Calculated properties

compound  case  functional  remark  surface-normal component of the infrared intensity per cell [km/mol]
low-cristobalite SiO2(101) (single-silanol coverage: 4.9 nm⁻²)  band of the bend of OH bonded to Hf and Si (the higher in wavenumber of 2 such; one mode per cell) at the reacting site after the step O-Hf(C5H5)(OH)2* + H2O → O-Hf(OH)3* + CpH (earlier: HfCp(NMe2)3 binds at O-H and loses NMe2 as HNMe2, then H2O replaces the grafted group's NMe2 with OH, releasing HNMe2 (twice)), 1.6 nm² cell  rev-vdW-DF2  not checked against measurements; the product may have lower forms  220
Si(100)-(2×1), with one H on each dimer atom  band of the antisymmetric Si-O stretch of O bonded to C and Si (mixed with the O-C stretch of CH3 bonded to O; one mode per cell) at the reacting site after the step Si-H* + SiPh(OMe)3 → Si-SiPh(OMe)2* + MeOH, 1.2 nm² cell  r2SCAN+rVV10  not checked against measurements; the product may have lower forms  12